Simulation summary

Ba2SrTiAl2O9 (space group P-3m1) by MACE-MPA-0 (machine-learned potential) => E_form -2.87 eV/atom